Task: estimate the SevenNet-0 (machine-learned potential) result for Ga2LaAg3O6 in C2/m, #12 (remark: doubtful: the cell and its end members may not have kept one structure).
Answer: enthalpy of mixing ΔH_mix from the R-3m end members AgGaO2 and AgLaO2 85.46 meV/atom

Q: What does SevenNet-0 (machine-learned potential) give for GaLa2Ag3O6 in C2/m, #12 (remark: doubtful: the cell and its end members may not have kept one structure)?
A: The enthalpy of mixing ΔH_mix from the R-3m end members AgGaO2 and AgLaO2 is 88.44 meV/atom.